[RPBE] ZrN (Fm3̄m, no. 225), under (110)[001] shear, all other stress components relaxed (remark: not checked against measurements; in r2SCAN an instability sets in before the peak): engineering shear strain γ_m corresponding to the stress maximum = 40.2 %
[GGA-PBEsol] AlNi₃ (Pm3̄m, no. 221), L1₂ structure, shear on (111) along [11̄0], all other stresses relaxed (remark: not checked against measurements): engineering shear strain γ_m corresponding to the stress maximum = 16.2 %
[r²SCAN] GeTe (R3m, no. 160), polar rhombohedral, shear system (011̄1̄)[101̄1], other five stress components relaxed (remark: not checked against measurements; the functionals may not fail in the same way; the crystal gives way abruptly): engineering shear strain γ_m corresponding to the stress maximum = 3.9 %
[RPBE] Ni2Al3 (P-3m1), D513 structure, in shear on (0001) along [-12-10], other stresses relaxed (remark: not checked against measurements; the indices depend on the axes' setting, which may be turned 180° about c from the usual one): engineering shear strain γ_m corresponding to the stress maximum = 18.4 %
[r²SCAN] NbN (Fm3̄m, no. 225), under (111)[11̄0] shear, all other stress components relaxed (remark: not checked against measurements; in r2SCAN the structure is unstable, or nearly so, even before it's strained; earlier instabilities weren't tested): engineering shear strain γ_m corresponding to the stress maximum = 9.6 %